Computed values

LaK$_{3}$I$_{6}$ in No. 225, on the lattice of K3LaBr6; DFT-PBEsol (remark: doubtful); reciprocal of the direction-averaged inverse hole effective mass 0.977 m_0